First-principles data

Compound, Space group, System, Method, Remark, Work function [eV], lab value
Ti2SiGe, P-6m2, "(010) surface, 5.2 Å film", optB88-vdW, -, 3.71, -
(100)-oriented orthorhombic CoB surface, "Pnma, no. 62", 12.9 Å film, PBE, -, 4.30, -
TiPdSi2, Pmn21, "(100) surface, 5.9 Å film", r2SCAN, -, 4.60, -
RuCo2, -, "(100) thin film, about 9 Å thick ({10-12} on the underlying hexagonal axes), with Al for the outermost Co", LDA, doubtful, 4.46, -
NbWCN, P3m1, "(11-20) surface, 8.8 Å film", BLYP, -, 3.68, -
(001)-oriented monoclinic Cd2P3Cl surface, "C2/c, no. 15", 15.1 Å film, PBE, -, 5.06, -
AuIn2, -, "(111) thin film, about 11 Å thick, with Sn for the outermost In", r2SCAN, -, 4.35, -
(101)-oriented tetragonal Mn2B surface, "I4/mcm, no. 140", 4.8 Å film, r2SCAN, doubtful, 4.60, -
(110)-oriented cubic ScAgCdAl surface, "F-43m, no. 216", 7.0 Å film, PBEsol, -, 4.14, -
(100)-oriented rutile VO2 surface, "P42/mnm, no. 136", 11.3 Å film, HSEsol, doubtful: this k-mesh is coarse for a metal, 6.16, VO2 (P21/c): work function 4.81 eV
(010)-oriented monoclinic Cu2GeSe3 surface, "Cc, no. 9", 6.0 Å film, r2SCAN, -, 5.31, -
(100)-oriented orthorhombic ordered Zr0.5Ti0.5PtSi surface, "Pmn21, no. 31", 7.7 Å film, LDA, -, 4.44, -
(110)-oriented orthorhombic AlSb surface, "Cmcm, no. 63", 4.2 Å film, LDA, doubtful, 5.27, "AlSb (F-43m): work function 4.86 eV (single crystal, (110) face, p-type, cleaved facet)"
V, -, "(110) thin film, about 11 Å thick, with W for the outermost V", PBEsol, -, 5.23, -
W2HfMoS4Se4, Pm, "sheet, 2 layers", PBE+D3(BJ), doubtful, 5.60, -
MoVS4, -, 2D slab, PBE, -, 5.97, -